Computed values

rock-salt InAs in Fm-3m; anisotropic Eliashberg theory in r²SCAN; superconducting transition temperature from anisotropic Eliashberg theory in r2SCAN, including any correction for spin-orbit coupling: 9.2 K
Sc2Cu2Zn15 in R-3m; anisotropic Eliashberg theory in r²SCAN; superconducting transition temperature from anisotropic Eliashberg theory in r2SCAN, including any correction for spin-orbit coupling: 0.5 K
SrSi6 in Cmcm; anisotropic Eliashberg theory in r²SCAN; superconducting transition temperature from anisotropic Eliashberg theory in r2SCAN, including any correction for spin-orbit coupling: 1.2 K
Y3RuAl3Si2 in P-62m; anisotropic Eliashberg theory in r²SCAN; superconducting transition temperature from anisotropic Eliashberg theory in r2SCAN, including any correction for spin-orbit coupling: 0.0 K
Zr3NiC in Cmcm; anisotropic Eliashberg theory in r²SCAN; superconducting transition temperature from anisotropic Eliashberg theory in r2SCAN, including any correction for spin-orbit coupling: 0.0 K
Sc5SiSe4 in I4/m; anisotropic Eliashberg theory in r²SCAN; superconducting transition temperature from anisotropic Eliashberg theory in r2SCAN, including any correction for spin-orbit coupling: 0.1 K
Ti3C2As in P63/mmc; anisotropic Eliashberg theory in r²SCAN; superconducting transition temperature from anisotropic Eliashberg theory in r2SCAN, including any correction for spin-orbit coupling: 14.5 K
Ca2Ag5 in Ibam; anisotropic Eliashberg theory in r²SCAN; superconducting transition temperature from anisotropic Eliashberg theory in r2SCAN, including any correction for spin-orbit coupling: 0.0 K